DFT results

formula, case, theory, remark, ⁷¹Ga QCC (C_Q) [MHz]
a-InGaZnO4, "Ga atom (bonded to 4 O at 1.81 to 1.90 Å) (the higher in coupling of 2 such), melt-quench model no. 5, without defects", LAK on r2SCAN geometries, such values missed their lab check; a learned potential made the glass, 17.4